- monoclinic La<sub>4</sub>SnSi<sub>3</sub> (Cm, No. 8): DFT (r2SCAN) mean Bader charge (La) 1.24 e, mean Bader charge (Sn) -1.11 e, mean Bader charge (Si) -1.28 e
- Y4ZrP5 (I4/mmm): DFT (r2SCAN) mean interband ε2 from 800 to 2500 nm 6.1